Crystal & Space group & Theory & Result \\
\hline
ThAgPO & P4/nmm, No. 129 & DFT (r2SCAN) & G 65.9 GPa; modulus of elasticity 168 GPa; negative ratio of transverse to axial strain 0.28; ρ$_{calc}$ 9.20 g/cm^3; bulk modulus 123 GPa; universal anisotropy index A^U 0.27 \\
Ni$_{2}$Rh$_{3}$Pt$_{4}$ & C2/m, No. 12 & DFT (r2SCAN) & nearest-neighbour spacing d(Rh–Rh) 2.64 angstrom; minimum nickel–rhodium bond distance d$_{min}$ 2.66 angstrom; minimum nickel–platinum bond distance d$_{min}$ 2.67 angstrom; minimum rhodium–platinum bond distance d$_{min}$ 2.67 angstrom \\